Computed values

compound	theory	ΔH_r(T = 298 K) [kJ/mol]
gas-phase reaction SnCl4 + HI → SnCl3I + HCl	r²SCAN-D4//ωB97X-D3(BJ)	-21.8